DFT results

- ordered Hf0.4Zr0.2Ti0.4S2 (C2/m, no. 12): rev-vdW-DF2 (remark: doubtful: the gap is so narrow that the bands may be inverted) m_h* (harmonic average over directions) 0.580 m_e
- In3N2P (Cc, no. 9), Se_P, 1/6 substitution: r2SCAN meta-GGA substitution energy -0.31 eV
- Ca2Fe2Ge2N (C2/m, no. 12): GGA-PBEsol softest optical mode frequency at q = 0 (negative if unstable) 136.5 1/cm
- Hf2Ta3Nb2C7 (I4mm, no. 107), B_C (site 6 of 7), 14.3% B-doped: AM05 density of states N(E) averaged over approximately E_F ± 0.4 eV 0.316 states/eV per atom
- La2Ni4AlP3 (P-4m2, no. 115), Hg_Al, 1/4 substitution: MS-B86bl density of states N(E) averaged over approximately E_F ± 0.4 eV 0.557 states/eV per atom
- Y4Ir2Pd (10-11) (R-3m, no. 166), thickness t = 12.3 Å: GGA-PBEsol specific surface energy 1.46 J/m2
- MnAgZn (P4/nmm), (100) surface, 6.9 Å film: PET-OMat-S (machine-learned potential) specific surface energy 1.35 J/m2
- Cr2NiB2 (P4/mbm): r2SCAN meta-GGA lattice parameter a 5.373 Å, c-axis lattice parameter 2.977 Å
- PdCuBr6 (C2/m, no. 12), sheet, 1L nanosheet: HSE12 highest spin moment of any atom 0.621 μ_B
- Zr3Pt2PdZn3 (10-10) (P-62m, no. 189), thickness t = 18.6 Å: r2SCAN meta-GGA average nearest-neighbor distance 2.654 Å, film thickness t from the outermost nuclear positions 16.88 Å, separation of the closest pair of atoms 2.574 Å
- La2PtPdP2 (P-6m2, no. 187), As_P (next to 3 Pd), 1/8 substitution: MGGAC density of states N(E) averaged over approximately E_F ± 0.4 eV 0.376 states/eV per atom
- RbMgCrBr6 (11-20) (P312, no. 149), thickness t = 13.3 Å: r2SCAN meta-GGA electron affinity χ 5.40 eV